Relaxed structures from a DFT study of Cu on Hf's site in HfSiO4 (I41/amd)

They can include metastable forms, forms that only their symmetry keeps from distorting, and reference structures, such as a clean host or a free molecule. Many lattices were held, and may come from another functional. Learned potentials proposed many of the starting structures, and made any amorphous part.

A supercell with the defect (1 Cu, 29 Hf, 120 O and 30 Si atoms, net moment 3 μB), relaxed in HSE06:
180
Lattice="9.8718 3.2906 8.9562 3.2906 -9.8718 -8.9562 -3.2906 9.8718 -8.9562" pbc="T T T"
O 0 0.379 -16.63
Si -0.001 1.549 -15.588
O 1.221 -1.668 -15.248
O 1.217 1.635 -14.532
Hf 3.298 1.643 -14.177
O 3.296 -0.436 -13.766
O 0 3.723 -13.092
Si 3.292 -1.651 -12.688
Hf 0 1.643 -12.651
O 2.079 -4.993 -12.27
O 2.083 1.646 -12.257
O 4.51 1.642 -12.276
O 2.08 -1.654 -11.603
O 4.502 -1.655 -11.601
Si 3.289 -5.028 -11.18
Si 3.302 1.643 -11.188
Hf 0.007 4.944 -11.195
O 0.001 0.428 -10.779
O 6.586 0.431 -10.784
O 0.002 2.862 -10.778
O 6.578 2.852 -10.789
O 3.29 -6.232 -10.065
O 3.289 -3.781 -10.119
O 3.301 0.424 -10.111
O 3.306 2.855 -10.105
Hf 3.29 -1.651 -9.718
Si 0.002 1.645 -9.704
Si 6.587 1.645 -9.701
Hf 3.309 4.936 -9.695
O 1.214 -1.661 -9.3
O 5.365 -1.651 -9.291
O 1.222 4.946 -9.298
O 5.401 4.932 -9.278
O -1.208 4.953 -9.299
O 5.364 -4.929 -8.621
O 1.218 1.644 -8.628
O 5.373 1.645 -8.619
O 7.796 1.644 -8.618
O -1.211 8.228 -8.621
Hf 3.29 -4.893 -8.236
Si 6.58 -1.645 -8.209
Hf 3.301 1.645 -8.207
Si 0.007 4.948 -8.218
Si 6.661 4.932 -8.229
O 3.292 -2.857 -7.813
O 3.29 -0.435 -7.808
O 3.292 3.724 -7.799
O 3.296 6.15 -7.8
O 3.289 -6.939 -7.559
O 6.58 -2.86 -7.128
O 6.578 -0.432 -7.126
O 0.003 3.728 -7.147
O 6.624 3.725 -7.129
O 6.625 6.142 -7.129
O 0.006 6.156 -7.13
Hf 0.002 1.645 -6.756
Hf 6.586 -4.942 -6.717
Si 3.292 -1.642 -6.723
Hf 6.589 1.649 -6.716
Si 3.293 4.938 -6.717
Hf -0.007 8.234 -6.722
O 2.081 -4.943 -6.312
O 4.5 -4.942 -6.311
O 2.079 1.645 -6.313
O 4.505 1.649 -6.306
O 8.652 1.621 -6.29
O 2.074 8.23 -6.308
O 4.502 8.223 -6.305
O 2.076 -1.654 -5.648
O 4.504 -1.648 -5.642
O 8.661 -1.637 -5.639
O 2.078 4.941 -5.636
O 4.506 4.935 -5.637
O 8.654 4.925 -5.576
Si 3.291 -4.941 -5.22
Hf 6.584 -1.643 -5.225
Si 3.29 1.647 -5.224
Si 9.873 1.634 -5.22
Hf 0 4.944 -5.232
Hf 6.573 4.934 -5.219
Si 3.286 8.226 -5.225
O 0 0.424 -4.868
O 0 2.861 -4.866
O 6.591 -6.151 -4.81
O 6.584 -3.726 -4.812
O 6.569 0.432 -4.806
O 6.568 2.861 -4.807
O 0.005 7.004 -4.805
O 6.579 7.014 -4.81
O 3.291 -3.72 -4.149
O 9.879 -3.724 -4.143
O 3.286 0.432 -4.146
O 9.875 0.426 -4.131
O 3.284 2.859 -4.141
O 9.872 2.852 -4.138
O 3.286 7.013 -4.142
O 3.29 9.44 -4.143
Si 0 1.642 -3.819
Si 6.59 -4.937 -3.727
Hf 9.873 -1.653 -3.731
Hf 3.29 -1.639 -3.734
Si 6.57 1.646 -3.726
Hf 3.286 4.933 -3.728
Si 6.583 8.231 -3.731
O 1.212 -1.613 -3.335
O 5.368 -1.648 -3.324
O 7.794 -1.645 -3.323
O 1.209 4.882 -3.312
O 5.362 4.945 -3.318
O 7.789 4.942 -3.299
O 1.216 1.644 -2.738
O 5.375 -4.938 -2.649
O 7.801 -4.936 -2.639
O 5.36 1.649 -2.636
O 7.785 1.649 -2.647
O 5.37 8.242 -2.649
O 7.796 8.239 -2.649
Hf 9.873 -4.937 -2.209
Si 6.58 -1.645 -2.241
Hf 3.289 1.649 -2.208
Hf 9.863 1.635 -2.242
Si 6.57 4.949 -2.229
Hf 3.294 8.229 -2.238
O 3.289 -2.854 -1.834
O 9.859 -2.857 -1.832
O 3.296 -0.434 -1.835
O 9.872 -0.436 -1.827
O 3.301 3.732 -1.83
O 3.287 6.154 -1.826
O 6.585 -2.858 -1.158
O 6.577 -0.431 -1.158
Cu 0 1.617 -1.166
O 6.571 6.167 -1.15
O 6.583 10.362 -1.166
O 6.566 3.733 -1.148
Si 3.289 -1.642 -0.749
Si 9.869 -1.65 -0.746
Hf 6.562 1.65 -0.74
Si 3.289 4.94 -0.745
Hf 6.583 8.26 -0.747
O 11.129 -4.926 -0.388
O 2.032 1.659 -0.388
O 4.47 1.645 -0.322
O 8.651 1.636 -0.342
O 4.503 8.234 -0.336
O 8.658 -1.651 0.339
O 4.504 -1.643 0.332
O 11.085 -1.644 0.334
O 4.498 4.939 0.342
O 8.657 4.937 0.329
Hf 6.577 -1.644 0.744
Si 3.21 1.647 0.727
Si 9.868 1.633 0.735
Hf 6.576 4.949 0.747
Hf 6.582 11.563 0.736
O 6.582 9.456 1.144
O 6.574 0.434 1.153
O 6.576 2.863 1.155
O 6.586 7.028 1.155
O 3.248 0.438 1.826
O 9.871 0.422 1.821
O 3.244 2.856 1.827
O 9.871 2.851 1.806
Hf 9.866 -1.659 2.235
Si 6.576 1.647 2.234
Si 6.584 8.247 2.233
O 7.795 4.938 2.642
O 5.37 4.936 2.651
O 5.365 1.647 3.316
O 7.793 1.639 3.311
O 7.797 8.241 3.317
Hf 9.871 1.632 3.716
Si 6.586 4.935 3.732
O 9.877 -0.434 4.137
O 6.59 3.721 4.811
Hf 6.587 1.648 5.224
O 8.663 1.675 5.622
O 8.656 4.934 6.219
Si 9.874 1.711 6.711
O 9.873 2.931 7.793

A supercell with the defect (1 Cu, 29 Hf, 120 O and 30 Si atoms, net moment 1 μB), relaxed in HSE06:
180
Lattice="9.8718 3.2906 8.9562 3.2906 -9.8718 -8.9562 -3.2906 9.8718 -8.9562" pbc="T T T"
O 0.003 0.355 -16.51
Si 0.001 1.741 -15.587
O 1.209 -1.638 -15.268
O 1.218 1.66 -14.531
Hf 3.299 1.648 -14.175
O 3.293 -0.433 -13.767
O 0 3.731 -13.093
Si 3.288 -1.649 -12.687
Hf 0.001 1.648 -12.651
O 2.078 -4.968 -12.292
O 2.083 1.64 -12.255
O 4.51 1.636 -12.274
O 2.076 -1.658 -11.605
O 4.502 -1.661 -11.605
Si 3.288 -5.001 -11.202
Si 3.302 1.632 -11.185
Hf 0.009 4.946 -11.198
O -0.002 0.428 -10.777
O 6.586 0.428 -10.782
O 6.571 2.85 -10.786
O -0.001 2.862 -10.779
O 3.29 -6.221 -10.12
O 3.289 -3.78 -10.122
O 3.301 0.415 -10.106
O 3.306 2.848 -10.104
Hf 3.289 -1.678 -9.703
Si -0.002 1.646 -9.703
Si 6.584 1.642 -9.701
Hf 3.31 4.931 -9.696
O 1.208 -1.661 -9.299
O 5.369 -1.652 -9.292
O 1.221 4.945 -9.299
O 5.402 4.936 -9.278
O -1.213 4.953 -9.3
O 5.366 -4.936 -8.619
O 1.214 1.644 -8.627
O 5.374 1.643 -8.614
O 7.798 1.638 -8.621
O -1.213 8.226 -8.622
Hf 3.29 -4.982 -8.22
Si 6.582 -1.645 -8.209
Hf 3.296 1.632 -8.209
Si 0.004 4.949 -8.221
Si 6.663 4.934 -8.23
O 3.289 -2.876 -7.812
O 3.287 -0.448 -7.801
O 3.296 3.719 -7.802
O 3.298 6.147 -7.804
O 3.29 -6.964 -7.677
O 0.001 3.73 -7.151
O 6.584 -2.858 -7.127
O 6.582 -0.43 -7.128
O 6.629 3.725 -7.13
O 6.625 6.143 -7.13
O 0.001 6.16 -7.136
Hf -0.001 1.646 -6.756
Hf 6.573 -4.94 -6.716
Si 3.288 -1.666 -6.724
Hf 6.577 1.651 -6.717
Si 3.296 4.934 -6.722
Hf 0.006 8.24 -6.721
O 2.07 -4.915 -6.292
O 4.51 -4.915 -6.291
O 2.077 1.642 -6.314
O 4.502 1.645 -6.305
O 8.662 1.65 -6.31
O 2.079 8.23 -6.306
O 4.507 8.223 -6.308
O 2.074 -1.66 -5.639
O 4.501 -1.653 -5.639
O 8.659 -1.642 -5.642
O 2.079 4.941 -5.645
O 4.508 4.934 -5.64
O 8.655 4.948 -5.575
Si 3.29 -4.925 -5.22
Hf 6.578 -1.647 -5.225
Si 3.286 1.646 -5.224
Si 9.872 1.65 -5.22
Hf 0.001 4.949 -5.241
Hf 6.574 4.938 -5.221
Si 3.294 8.227 -5.225
O 0 0.429 -4.867
O 0 2.867 -4.868
O 6.595 -6.151 -4.807
O 6.593 -3.722 -4.806
O 6.578 0.435 -4.812
O 6.571 2.86 -4.81
O -0.005 7.015 -4.819
O 6.576 7.016 -4.81
O 3.288 -3.716 -4.132
O 9.877 -3.722 -4.146
O 3.283 0.433 -4.143
O 9.871 0.431 -4.148
O 3.282 2.86 -4.145
O 9.872 2.859 -4.136
O 3.291 7.012 -4.144
O 3.296 9.44 -4.142
Si 0 1.649 -3.819
Si 6.592 -4.937 -3.726
Hf 9.872 -1.652 -3.735
Hf 3.289 -1.638 -3.731
Si 6.572 1.646 -3.727
Hf 3.285 4.933 -3.732
Si 6.58 8.232 -3.731
O 1.211 -1.589 -3.314
O 5.368 -1.645 -3.323
O 7.794 -1.642 -3.323
O 1.209 4.907 -3.334
O 5.362 4.939 -3.32
O 7.789 4.935 -3.3
O 1.216 1.648 -2.738
O 5.377 -4.94 -2.647
O 7.802 -4.939 -2.636
O 5.361 1.646 -2.639
O 7.787 1.647 -2.648
O 5.37 8.236 -2.645
O 7.792 8.235 -2.647
Hf 9.873 -4.939 -2.208
Si 6.582 -1.646 -2.241
Hf 3.289 1.647 -2.208
Hf 9.865 1.637 -2.239
Si 6.569 4.938 -2.232
Hf 3.288 8.225 -2.238
O 3.29 -2.854 -1.827
O 9.867 -2.857 -1.835
O 3.304 -0.434 -1.833
O 9.873 -0.436 -1.834
O 3.293 3.729 -1.833
O 3.287 6.151 -1.827
O 6.585 -2.86 -1.159
O 6.577 -0.433 -1.157
Cu -0.001 1.675 -1.167
O 6.57 6.157 -1.155
O 6.583 10.361 -1.163
O 6.565 3.726 -1.149
Hf 6.581 8.232 -0.762
Si 3.293 -1.641 -0.746
Si 9.873 -1.649 -0.749
Hf 6.562 1.645 -0.739
Si 3.285 4.937 -0.745
O 11.131 -4.95 -0.389
O 2.033 1.635 -0.389
O 4.472 1.649 -0.321
O 8.65 1.636 -0.341
O 4.506 8.233 -0.335
O 4.504 -1.639 0.339
O 8.659 -1.648 0.333
O 11.083 -1.647 0.335
O 4.499 4.937 0.338
O 8.653 4.937 0.329
Hf 6.585 -1.647 0.744
Si 3.21 1.649 0.727
Si 9.865 1.634 0.739
Hf 6.57 4.936 0.749
Hf 6.582 11.475 0.72
O 6.582 7.016 1.149
O 6.58 9.437 1.143
O 6.576 0.431 1.156
O 6.579 2.857 1.158
O 3.246 0.439 1.827
O 9.865 0.426 1.827
O 3.247 2.856 1.827
O 9.87 2.853 1.809
Hf 9.879 -1.653 2.234
Si 6.579 1.643 2.239
Si 6.58 8.223 2.233
O 5.367 4.932 2.65
O 7.793 4.936 2.644
O 5.366 1.646 3.319
O 7.794 1.64 3.321
O 7.796 8.235 3.307
Hf 9.872 1.637 3.724
Si 6.582 4.934 3.732
O 9.867 -0.424 4.15
O 6.588 3.722 4.815
Hf 6.586 1.648 5.228
O 8.662 1.7 5.644
O 8.656 4.937 6.218
Si 9.873 1.737 6.733
O 9.872 2.942 7.847
